Calculated properties

With ωB97M-V/SMD//B3LYP-D4 with no outer waters, we obtain for the [FeI(H2O)5]²⁺ complex in water (spin-5/2 octahedral complex) a HOMO energy of -9.710 eV, a LUMO energy (may be a diffuse state) of -2.451 eV, a continuum solvation energy of -976.6 kJ/mol and a dipole moment (about the center of mass) of 24.44 D.
Calculations on the CH3N4 monocation in an aqueous medium (singlet, protonated at ring N ×2; ligand, in any protonation state: tetrazolate) with ωB97M-V/SMD//B3LYP-D4 with no outer waters yield a HOMO energy of -12.755 eV, a LUMO energy (may be a diffuse state) of 0.786 eV, a continuum solvation energy of -314.4 kJ/mol and a dipole moment (about the center of mass) of 7.16 D.
Calculations on aqueous-phase [Au(C2H9N2)(OH)]+ (linear, singlet, ligand bound by 1 amine N, protonated at amine N; ligand, in any protonation state: ethylenediamine) with ωB97M-V/SMD//B3LYP-D4 with no outer waters yield a HOMO energy of -9.649 eV, a LUMO energy (may be a diffuse state) of 0.950 eV, a continuum solvation energy of -386.6 kJ/mol and a dipole moment (about the center of mass) of 19.75 D.
Calculations on aqueous [MoO2(C4H3O5)(OH)]²⁻ (distorted octahedral, singlet, ligand bound by 1 alcohol O and 2 carboxyl O; ligand, in any protonation state: L-malate) with ωB97M-V/SMD//B3LYP-D4 with no outer waters yield a HOMO energy of -9.565 eV, a LUMO energy (may be a diffuse state) of 0.598 eV, a continuum solvation energy of -769.6 kJ/mol and a dipole moment (about the center of mass) of 4.57 D.
With ωB97M-V/SMD//B3LYP-D4 with no outer waters, we obtain for the triply charged cation [Y(NH2OH)(H2O)7]³⁺ in water (square antiprismatic, singlet, ligand bound by 1 O on N, protonated at amine N; ligand, in any protonation state: hydroxylamine) a HOMO energy of -10.802 eV, a LUMO energy (may be a diffuse state) of 0.257 eV, a continuum solvation energy of -1786.5 kJ/mol and a dipole moment (about the center of mass) of 6.88 D.
Calculations on aqueous [Fe(C2HO4)(H2O)5]²⁺ (octahedral, sextet, ligand bound by 1 carboxyl O, protonated at carboxyl O; ligand, in any protonation state: oxalate) with ωB97M-V/SMD//B3LYP-D4 with no outer waters yield a HOMO energy of -10.773 eV, a LUMO energy (may be a diffuse state) of -2.204 eV, a continuum solvation energy of -997.9 kJ/mol and a dipole moment (about the center of mass) of 22.48 D.
Calculations on the aqueous [Ta(C2H4O2)(OH)3(H2O)] complex (distorted octahedral, singlet, ligand bound by 2 alcohol O; ligand, in any protonation state: ethylene glycol) with ωB97M-V/SMD//B3LYP-D4 with no outer waters yield a HOMO energy of -9.810 eV, a LUMO energy (may be a diffuse state) of 0.753 eV, a continuum solvation energy of -118.4 kJ/mol and a dipole moment of 7.45 D.
Calculations on the aqueous [AsCl3] complex (singlet trigonal-pyramidal species) with ωB97M-V/SMD//B3LYP-D4 with no outer waters yield a HOMO energy of -10.482 eV, a LUMO energy (may be a diffuse state) of 0.091 eV, a continuum solvation energy of -26.7 kJ/mol and a dipole moment of 3.59 D.
With ωB97M-V/SMD//B3LYP-D4 with no outer waters, we obtain for the [GaF(H2O)5]²⁺ complex in water (octahedral, S = 0) a HOMO energy of -12.729 eV, a LUMO energy (may be a diffuse state) of 0.153 eV, a continuum solvation energy of -1029.3 kJ/mol and a dipole moment (about the center of mass) of 10.95 D.
With ωB97M-V/SMD//B3LYP-D4 with no outer waters, we obtain for the [In(C9H6NO)(H2O)4]²⁺ complex in water (octahedral, singlet, ligand bound by 1 phenolic O and 1 ring N; ligand, in any protonation state: 8-hydroxyquinolinate) (remark: a structure keeps a stray imaginary mode) a HOMO energy of -8.131 eV, a LUMO energy (may be a diffuse state) of -0.160 eV, a continuum solvation energy of -908.4 kJ/mol and a dipole moment (about the center of mass) of 20.92 D.
With ωB97M-V/SMD//B3LYP-D4 with no outer waters, we obtain for aqueous C3H4O3²⁻ (singlet; ligand, in any protonation state: L-lactate) a HOMO energy of -7.913 eV, a LUMO energy (may be a diffuse state) of 1.286 eV, a continuum solvation energy of -985.1 kJ/mol and a dipole moment (about the center of mass) of 6.40 D.
Calculations on Fe(C6H4O2)2(H2O)2⁻ (aq) (distorted octahedral, sextet, ligand bound by 4 phenolic O; ligand, in any protonation state: catecholate) with ωB97M-V/SMD//B3LYP-D4 with no outer waters yield a HOMO energy of -7.317 eV, a LUMO energy (may be a diffuse state) of -0.208 eV, a continuum solvation energy of -299.8 kJ/mol and a dipole moment (about the center of mass) of 9.78 D.
Calculations on [Ge(HO2)(OH)5]2- in aqueous media (octahedral, singlet, ligand bound by 1 O, protonated at O; ligand, in any protonation state: peroxide) with ωB97M-V/SMD//B3LYP-D4 with no outer waters yield a HOMO energy of -8.744 eV, a LUMO energy (may be a diffuse state) of 0.868 eV, a continuum solvation energy of -923.9 kJ/mol and a dipole moment (about the center of mass) of 4.36 D.
With ωB97M-V/SMD//B3LYP-D4 with no outer waters, we obtain for the [Sn(H2O)5]²⁺ complex in water (roughly square pyramidal, singlet) a HOMO energy of -10.221 eV, a LUMO energy (may be a diffuse state) of 0.489 eV, a continuum solvation energy of -917.5 kJ/mol and a dipole moment (about the center of mass) of 5.11 D.
Calculations on aqueous [Ce(SO4)(OH)(H2O)6] (dodecahedral, doublet, ligand bound by 1 sulfuryl O; ligand, in any protonation state: sulfate) with ωB97M-V/SMD//B3LYP-D4 with no outer waters yield a HOMO energy of -8.418 eV, a LUMO energy (may be a diffuse state) of 0.365 eV, a continuum solvation energy of -410.3 kJ/mol and a dipole moment of 29.18 D.
With ωB97M-V/SMD//B3LYP-D4 with no outer waters, we obtain for the triply charged cation [Fe(CH4N2O)(H2O)5]³⁺ in water (octahedral, sextet, ligand bound by 1 carbonyl O; ligand, in any protonation state: urea) a HOMO energy of -10.773 eV, a LUMO energy (may be a diffuse state) of -2.420 eV, a continuum solvation energy of -1794.3 kJ/mol and a dipole moment (about the center of mass) of 7.67 D.
With ωB97M-V/SMD//B3LYP-D4 with no outer waters, we obtain for the aqueous [Zr(C3H4O3)(OH)2(H2O)3] complex (distorted pentagonal bipyramidal, singlet, ligand bound by 1 alcohol O and 1 carboxyl O; ligand, in any protonation state: L-lactate) a HOMO energy of -9.604 eV, a LUMO energy (may be a diffuse state) of 0.583 eV, a continuum solvation energy of -227.0 kJ/mol and a dipole moment of 16.79 D.
With ωB97M-V/SMD//B3LYP-D4 with no outer waters, we obtain for aqueous [GeCl(OH)3] (tetrahedral, singlet) a HOMO energy of -11.660 eV, a LUMO energy (may be a diffuse state) of 0.359 eV, a continuum solvation energy of -66.9 kJ/mol and a dipole moment of 5.13 D.
Calculations on BF2(OH)2⁻ (aq) (singlet tetrahedral complex) with ωB97M-V/SMD//B3LYP-D4 with no outer waters yield a HOMO energy of -10.453 eV, a LUMO energy (may be a diffuse state) of 0.795 eV, a continuum solvation energy of -286.0 kJ/mol and a dipole moment (about the center of mass) of 3.26 D.
Calculations on the aqueous [Zr(NO2)(OH)3(H2O)2] complex (distorted octahedral, singlet, ligand bound by 1 O; ligand, in any protonation state: nitrite) with ωB97M-V/SMD//B3LYP-D4 with no outer waters yield a HOMO energy of -9.771 eV, a LUMO energy (may be a diffuse state) of 0.618 eV, a continuum solvation energy of -167.3 kJ/mol and a dipole moment of 11.35 D.
Calculations on [CrCl2(OH)3(H2O)]2- in aqueous media (octahedral coordination, spin quartet) with ωB97M-V/SMD//B3LYP-D4 with no outer waters yield a HOMO energy of -8.784 eV, a LUMO energy (may be a diffuse state) of 0.749 eV, a continuum solvation energy of -857.7 kJ/mol and a dipole moment (about the center of mass) of 6.93 D.
Calculations on Fe(CN)4(H2O)2⁻ (aq) (octahedral, doublet, ligand bound by 4 C; ligand, in any protonation state: cyanide) with ωB97M-V/SMD//B3LYP-D4 with no outer waters yield a HOMO energy of -10.379 eV, a LUMO energy (may be a diffuse state) of -0.796 eV, a continuum solvation energy of -295.7 kJ/mol and a dipole moment (about the center of mass) of 16.36 D.
Calculations on aqueous [Zn(CH4N2S)(H2O)5]²⁺ (octahedral, singlet, ligand bound by 1 S; ligand, in any protonation state: thiourea) with ωB97M-V/SMD//B3LYP-D4 with no outer waters yield a HOMO energy of -9.331 eV, a LUMO energy (may be a diffuse state) of 0.323 eV, a continuum solvation energy of -846.9 kJ/mol and a dipole moment (about the center of mass) of 9.79 D.
Calculations on TeF5⁻ (aq) (distorted tetragonal pyramidal, singlet) with ωB97M-V/SMD//B3LYP-D4 with no outer waters yield a HOMO energy of -10.685 eV, a LUMO energy (may be a diffuse state) of 0.639 eV, a continuum solvation energy of -233.4 kJ/mol and a dipole moment (about the center of mass) of 5.01 D.
Calculations on CuF2(OH)(H2O)⁻ (aq) (square planar, doublet) with ωB97M-V/SMD//B3LYP-D4 with no outer waters yield a HOMO energy of -9.686 eV, a LUMO energy (may be a diffuse state) of 0.373 eV, a continuum solvation energy of -330.2 kJ/mol and a dipole moment (about the center of mass) of 7.88 D.
Calculations on aqueous C7H4O3²⁻ (singlet; ligand, in any protonation state: salicylate) with ωB97M-V/SMD//B3LYP-D4 with no outer waters yield a HOMO energy of -7.191 eV, a LUMO energy (may be a diffuse state) of 1.165 eV, a continuum solvation energy of -875.1 kJ/mol and a dipole moment (about the center of mass) of 13.85 D.
Calculations on aqueous-phase [Cu(H3SiO4)(H2O)5]+ (octahedral, doublet, ligand bound by 1 O, protonated at O ×3; ligand, in any protonation state: silicate) with ωB97M-V/SMD//B3LYP-D4 with no outer waters yield a HOMO energy of -10.645 eV, a LUMO energy (may be a diffuse state) of -0.560 eV, a continuum solvation energy of -353.0 kJ/mol and a dipole moment (about the center of mass) of 11.20 D.
Calculations on aqueous [Zr(C3H2O4)2(H2O)4] (square antiprismatic, singlet, ligand bound by 4 carboxyl O; ligand, in any protonation state: malonate) with ωB97M-V/SMD//B3LYP-D4 with no outer waters yield a HOMO energy of -10.080 eV, a LUMO energy (may be a diffuse state) of 0.497 eV, a continuum solvation energy of -368.9 kJ/mol and a dipole moment of 29.24 D.
Calculations on the [W(OH)2(H2O)4]²⁺ complex in water (triplet state, octahedral geometry) with ωB97M-V/SMD//B3LYP-D4 with no outer waters yield a HOMO energy of -8.588 eV, a LUMO energy (may be a diffuse state) of 0.162 eV, a continuum solvation energy of -1034.5 kJ/mol and a dipole moment (about the center of mass) of 14.24 D.
Calculations on the triply charged cation [IrCl(H2O)5]³⁺ in water (S = 1/2 state in an octahedral environment) with ωB97M-V/SMD//B3LYP-D4 with no outer waters yield a HOMO energy of -11.339 eV, a LUMO energy (may be a diffuse state) of -4.148 eV, a continuum solvation energy of -2097.5 kJ/mol and a dipole moment (about the center of mass) of 16.84 D.
Calculations on aqueous [Bi(NH3)4(H2O)4]³⁺ (distorted dodecahedral, singlet) with ωB97M-V/SMD//B3LYP-D4 with no outer waters yield a HOMO energy of -10.365 eV, a LUMO energy (may be a diffuse state) of 0.426 eV, a continuum solvation energy of -1713.7 kJ/mol and a dipole moment (about the center of mass) of 6.47 D.
Calculations on the aqueous [Hf(CO3)(OH)2(H2O)3] complex (pentagonal bipyramidal, singlet, ligand bound by 2 O; ligand, in any protonation state: carbonate) with ωB97M-V/SMD//B3LYP-D4 with no outer waters yield a HOMO energy of -10.246 eV, a LUMO energy (may be a diffuse state) of 0.534 eV, a continuum solvation energy of -319.9 kJ/mol and a dipole moment of 25.97 D.